DFT results

Within LAK, Na₂ZrMoO₆ (No. 146) (remark: doubtful) is found to have a m_h* (harmonic average over directions) of 3.734 m_0. Within DFT (PBEsol), Pb3SnTi2O9 (Cmmm) (remark: doubtful) is found to have a m_h* (harmonic average over directions) of 0.488 m_0. Within DFT (PBEsol), Ga₂Al₃P₄As (No. 44) is found to have a m_h* (harmonic average over directions) of 0.266 m_0. Within WC, CaAl₂ZrO₆ (No. 155) is found to have a m_h* (harmonic average over directions) of 0.967 m_0. Na2BaMgPNO8 (P3) (+3.6% uniaxial strain along [11-20], other dimensions held) was studied in rev-vdW-DF2 (remark: doubtful), where its m_h* (harmonic average over directions) equals 3.593 m_0. Within r²SCAN+D3(BJ)-ATM, NaLiI₆O₁₆ (No. 81) (-0.8% biaxial strain in the (100) plane) (remark: doubtful: the cells may differ in a second way, such as a distortion that only some of them made, so their differences needn't come from the stated change) is found to have a m_h* (harmonic average over directions) of 3.387 m_0. A two-dimensional (2D) nanosheet of ordered PbS₀.₅Se₀.₅ was studied in r²SCAN+rVV10 (remark: doubtful), where its m_h* (harmonic average over directions) equals 0.226 m_0. Within DFT (r2SCAN), Sb2O5 (P21/c) (+0.8% biaxial strain in the (100) plane) (remark: doubtful) is found to have a m_h* (harmonic average over directions) of 1.202 m_0.